Calculated properties

According to hybrid DFT (HSE06), K₃Pu₂S₆Tl (C2/m, no. 12) has a calculated minimum direct energy gap of 0.82 eV.

According to DFT (r2SCAN), CCaMo₂Si₂ (P4/mmm, no. 123) has a Bader volume averaged over Ca sites of 13.0 Å3, a Bader volume averaged over Mo sites of 15.5 Å3, a Bader volume averaged over Si sites of 19.8 Å3 and a Bader volume averaged over C sites of 11.7 Å3.

At the DFT (r2SCAN) level, Co6Sn2B (Fm-3m) shows a d(log moment)/d(log volume) of 3.39 and a B of 169 GPa.

According to r2SCAN+rVV10, La₂Na₃S₆Sm (C2/m, no. 12) has a formation energy of -2.12 eV per atom.

At the DFT (r2SCAN) level, BiS₈Ti₄ (C2, no. 5) shows a separation of the two highest valence bands in the VBM spin channel of 0.10 eV.

At the DFT (r2SCAN) level, Ca₂Cu₃Ga (P6₃/mmc, no. 194) shows a principal component of the electric field gradient at the calcium site of 0.38 ×10²¹ V/m², a (Vxx − Vyy)/Vzz at the Ca site of 0.00, an absolute value of eQV_zz/h at the calcium nucleus of 0.378 MHz, a highest NQR transition frequency for Ca of 0.081 MHz, a principal component of the electric field gradient at the copper site of 2.80 ×10²¹ V/m² and a (Vxx − Vyy)/Vzz at the Cu site of 0.94.

According to DFT (r2SCAN), F₆HgPb₂ (Immm, no. 71) has a shear modulus of 17.1 GPa, a Young's modulus of 47.9 GPa, a Poisson ratio (ν) of 0.40, a ρ of 8.30 g/cm³, a B of 77.3 GPa and a universal anisotropy index A^U of 1.1.

According to DFT (r2SCAN), BaCu₂Ga₂ (C2/c, no. 15) has a Bader volume averaged over Ba sites of 28.6 Å3, a Bader volume averaged over Cu sites of 19.0 Å3 and a Bader volume averaged over Ga sites of 20.8 Å3.

At the DFT (r2SCAN) level, K2SrHfH8 (I-4) shows an in-plane (ab) hole effective mass of 3.8 m0 and a hole effective mass along c of 4.4 m0.

At the DFT (r2SCAN) level, O₁₂YZr₅ (P1, no. 1) shows a shear modulus of 83.1 GPa, a Young's modulus of 218 GPa, a Poisson ratio (ν) of 0.32, a ρ of 5.77 g/cm³, a B of 193 GPa and a universal anisotropy index A^U of 0.65.

According to r2SCAN+rVV10 shifted to the HSE06 gap, C₇H₄O₃Pb (P2₁/c, no. 14) has a direct absorption edge (α = 1 μm⁻¹) of 3.82 eV, a calculated E_onset − Eg of 0.23 eV, a direct absorption edge (α = 10 μm⁻¹) of 4.10 eV, a 589 nm absorption coefficient due to k-conserving transitions of 0.00 per μm and an ideal solar cell efficiency for a 0.5 μm thick absorber with direct absorption only of 0.3 %.

At the DFT (r2SCAN) level, Li₄Na₃Sn₂ (P-3m1, no. 164) shows a principal component of the electric field gradient at the tin site of -0.60 ×10²¹ V/m² and a (Vxx − Vyy)/Vzz at the Sn site of 0.00.

At the DFT (r2SCAN) level, AuIrRh₂ (P4/mmm, no. 123) shows a N_4d(EF) of Rh in states/(eV·Rh atom) of 0.91, a N_5d(EF) of Ir in states/(eV·Ir atom) of 1.06 and a N_5d(EF) of Au in states/(eV·Au atom) of 0.21.

According to r2SCAN+rVV10, Cl₆KScTl₂ (R-3, no. 148) has an effective mass of electrons of 4.30 m0.

According to DFT (r2SCAN), Al₇Mg (Fm-3m, no. 225) has a Bader volume averaged over Mg sites of 5.7 Å3 and a Bader volume averaged over Al sites of 18.1 Å3.

According to hybrid DFT (HSE06), Cl₅Fr₂Tl₃ (C2/m, no. 12) has a calculated minimum direct energy gap of 3.80 eV, a calculated energy gap including spin-orbit interaction of 3.62 eV and a calculated minimum direct band gap with spin-orbit coupling of 3.62 eV.